BSCl in P21/m
functional: LDA
lowest optical-branch frequency at the BZ center (negative for an imaginary mode): 83.30 cm-1

RbAu3Si in R3m, +1.5% biaxial strain in the (11-20) plane, other dimensions held
functional: PBEsol
lowest optical-branch frequency at the BZ center (negative for an imaginary mode): 24.66 cm-1